Calculated properties

[r²SCAN with HSE06 band edges] tetragonal Tb2Ti2O5S2 [I4/mmm], point defect F_S, optimal growth conditions for forming the defect (remark: further charges may be stable): defect formation energy with EF halfway between the VBM and CBM = -0.33 eV
[DFT-HSE06] triclinic CrGeOS [P1]: calculated min. direct gap = 1.74 eV
[HSE06 + SOC] trigonal Sn2Sb2Te5 [P-3m1]: Seebeck coefficient at zero doping and T = 300 K = 89 uV/K
[r²SCAN + SOC] NiAs-type TiSe [P63/mmc]: MAE per unit volume = 0.24 MJ/m³, magnetic anisotropy ΔE = 0.054 meV per magnetic atom
[DFT-r2SCAN] a-As11Te28Se61: static dielectric constant = 14.913
[r²SCAN+rVV10 with HSE06 band edges] P42/mnm MgH2(100) on Fm-3m PbS(100) (remark: this method missed its lab check): conduction band offset (MgH2 relative to PbS) = 2.25 eV
[DFT-r2SCAN] ScTiFe2 [P4/mmm]: average spin moment per Fe atom including induced moments = 1.22 Bohr magnetons
[DFT-r2SCAN] triclinic ZnS2O7 [P-1], for T = 300 K: a-axis lattice thermal conductivity = 2.4 W/mK, lattice thermal conductivity along [010] = 2.1 W/mK, κL,c = 1.6 W/mK
[r²SCAN+rVV10] rhombohedral BiScTe3 [R3m]: √⟨u²⟩ per Cartesian component for Bi at 298 K = 0.115 Å, √⟨u²⟩ per Cartesian component for Sc at 298 K = 0.102 Å, √⟨u²⟩ per Cartesian component for Te at 298 K = 0.103 Å
[r²SCAN+rVV10] BaSbI [Cmcm]: EFG asymmetry parameter η at the Sb site = 0.03
[DFT-r2SCAN] skutterudite IrSb3, for T = 600 K: lattice component of thermal conductivity (κl) = 8.3 W/mK, κ_lat without phonon-isotope scattering = 8.3 W/mK, κL at 100 nm grain size = 3.9 W/mK, lattice thermal diffusivity = 5.1 mm²/s, constant-volume heat capacity = 1.61 MJ/(m³ K), heat-capacity-weighted anharmonic phonon linewidth as a percentage of frequency = 0.50
[r²SCAN+rVV10 and r²SCAN] triclinic C18H16N14O2Zn [P-1]: electron polaron effective mass = 7.8 m_0
[DFT-r2SCAN] orthorhombic Mn2FeSi [Pmmm]: AU = 1.9
[DFT-r2SCAN] tetragonal MnNi2Au [P4/mmm]: manganese electric field gradient (Vzz) = 0.34 ×10²¹ V/m², magnitude of CQ(Mn) = 2.69 MHz, highest-frequency Mn NQR line = 0.806 MHz
[r²SCAN + SOC] tetragonal FeIr6Ga [P4/mmm]: orbital magnetic moment of iron with spins along c = 0.092 Bohr magnetons, μ_orb of Fe (spins ∥ a) = 0.083 Bohr magnetons
[DFT-r2SCAN] tetragonal La2Zn3Ga4Sn [P-4m2]: elastic modulus c44 = 22.4 GPa
[r²SCAN+rVV10] trigonal Np(HPO3)2 [P-3m1]: Np 6d electron count per atom (filled states) = 1.4, occupied Np 6d band center relative to the valence band maximum = -5.12 eV, Np 5f electron count per atom (filled states) = 3.7, occupied Np 5f band center relative to the valence band maximum = -1.00 eV, H 1s electron count per atom (filled states) = 1.0, occupied H 1s band center relative to the valence band maximum = -5.25 eV
[r²SCAN + SOC] monoclinic Ca3Ta2O8 [C2/c], n-type carriers (remark: The electrons are so heavy that they may hop rather than move in bands, which the calculation assumes): maximum power factor per unit relaxation time (PF/τ) at room temperature = 9.3 ×10¹⁰ W/(m K² s), maximum power factor per unit relaxation time (PF/τ) at 600 K = 11 ×10¹⁰ W/(m K² s), maximum power factor per unit relaxation time (PF/τ) at 900 K = 11 ×10¹⁰ W/(m K² s)
[r²SCAN + SOC] monoclinic BiIn2GaS6 [P21/m]: S (undoped, τ ∝ 1/DOS, 900 K) = -910 uV/K
[HSE06 + SOC] elpasolite K2NaScF6, n-type carriers: maximum power factor per unit relaxation time (PF/τ) at 600 K = 8.9 ×10¹⁰ W/(m K² s), maximum power factor per unit relaxation time (PF/τ) at 900 K = 14 ×10¹⁰ W/(m K² s)
[DFT-r2SCAN] tetragonal Cu4AuZn5 [P4/mmm], 197Au Mössbauer spectrum: quadrupole splitting (QS) at the Au site = 0.08 mm/s
[DFT-r2SCAN] orthorhombic Ca2RhIrSn4 [Amm2]: iridium electric field gradient (Vzz) = -9.81 ×10²¹ V/m², EFG asymmetry parameter η at the Ir site = 0.58, magnitude of CQ(Ir) = 193 MHz, highest-frequency Ir NQR line = 102 MHz
[DFT-r2SCAN] Co50Fe19Y12B19 metallic glass (remark: a learned potential made the glass; the density missed its lab check): mean coordination by solid-angle shells = 11.735, mean bond length by solid-angle shells = 2.555 Å
[DFT-r2SCAN] tetragonal HfIr4Zn2Ga [P4/mmm]: hafnium electric field gradient (Vzz) = -1.38 ×10²¹ V/m², magnitude of CQ(Hf) = 113 MHz, highest-frequency Hf NQR line = 24.1 MHz, iridium electric field gradient (Vzz) = 3.25 ×10²¹ V/m², EFG asymmetry parameter η at the Ir site = 0.29